Calculated properties

Crystal  System  Functional  Remark  Intensity-weighted mean harmonic frequency [cm^-1]
otherwise H-terminated Si(111)  band of the Si-H stretch of SiH bonded to three Si (3 modes per cell) at the reacting site after the step SiH2Cl2(g) → SiHCl2* + H* (at two neighbouring top atoms (bare Si and bare Si)), 1.2 nm² cell  rev-vdW-DF2  the product may have lower forms  2099
amorphous SiO2 surface with 4.1 OH groups per nm²  band of the O-H stretch of hydrogen-bonded OH bonded to Si (the higher in wavenumber of 2 such; 2 modes per cell) at the reacting site after the step O-SiHCl2* + H2O → O-SiHCl(OH)* + HCl (earlier: SiHCl3 binds at O-H and loses Cl as HCl), 1.5 nm² cell  rev-vdW-DF2  such values missed their lab check in r2SCAN+rVV10; one small patch, and a learned potential made the glass; the product may have lower forms  3311